Computed values

1. RuNiGe4 in R-3m, neutral Ni vacancy, 24-atom cell: DFT (PBEsol) density of states within about 0.4 eV of the Fermi energy 0.442 states/eV per atom
2. VTiW2O8 in #71, neutral titanium-on-tungsten antisite defect, 36-atom cell: r2SCAN meta-GGA (remark: not the ground state) density of states within about 0.4 eV of the Fermi energy 0.289 states/eV per atom, spin polarization near E_F 58.33 %, total magnetization of the cell 8.931 μ_B, highest spin magnetic moment among all atomic sites 1.675 μ_B